Simulation summary

Calculations on an O atom (bonded to 3 Ga; 2.63 Å from the defect) at an O vacancy holding one H (charge +1; as H on metal; the missing O was bonded to 1 Ga and 2 Zn; nearest metals Ga at 1.7 Å, Zn at 2.2 Å, Zn at 2.3 Å, Ga at 3.2 Å and Ga at 3.4 Å) in am-InGaZnO4 with r2SCAN meta-GGA (remark: such values missed their lab check; a learned potential made the glass) yield a ¹⁷O quadrupolar coupling constant C_Q of 3.84 MHz and a quadrupolar asymmetry parameter ηQ of 0.53.